- Ag2GeS3 [Imm2], (100) surface, 7.6 Å film: HSE06 electron affinity (EA) 3.95 eV
- RhTeBr, Te_Br^{0} center in a sheet, 36-atom simulation cell: PBEsol z_max − z_min of the atomic positions 4.979 Å, average outward breathing displacement of the defect's nearest neighbours 0.049 Å, largest host-atom relaxation distance 0.129 Å
- A15 W3Si [Pm-3n]: PET-OMat-S (machine-learned potential) ΔHf -0.05 eV atom⁻¹
- W2V2S5Te3 [No. 156], Mo_W center (next to 6 Te), 1-in-6 replacement: r2SCAN+D3(BJ) near-Fermi-level density of states (DOS, window half-width ≈ 0.4 eV) 0.266 states/eV per atom, degree of spin polarisation around EF -7.66 %, net spin magnetization integrated over the cell 5.888 μ_B, largest single-site spin moment (m_max) 1.107 μ_B
- BaRhO6I [No. 149], (11-20) slab, d_slab = 10.5 Å: PBEsol electron affinity (EA) 4.70 eV
- SrPd2Bi [Pna21], (100) surface, 11.6 Å film: PBEsol calculated VBM–CBM gap 0.00 eV
- La9Ga4 [No. 87], (1 0 1) slab, d_slab = 4.7 Å: HSE06 (remark: doubtful: it includes the strain energy of another functional's geometry) surface formation energy 0.88 J/m²
- δ-SrSiO3, Na_Sr center (site 3 of 3), 1-in-6 replacement: LDA calculated largest gap near EF 4.463 eV, calculated occupied-unoccupied gap 0.000 eV